An aluminum atom occupying a hafnium lattice site complexed with a sulfur atom occupying an oxygen lattice site in monoclinic hafnium dioxide (charge 0, spin 1/2, on the O site with 3 Hf at a mean 2.08 Å, about C1 symmetry, nucleus: Hf with 6 O at 2.04 to 2.24 Å and 1 S at 2.71 Å, 2.71 Å from the atom with the most spin) was studied in PBEsol on HSE06 geometries (remark: this charge is never the stable one), where its ∫(ρ↑ − ρ↓) dV over the atom's Voronoi cell equals 0.059 electrons.